Simulation summary

compound & space group & method & mean atomic volume [Å³ per atom] \\
\hline
rubidium graphite & #70 & r²SCAN & 13.3 \\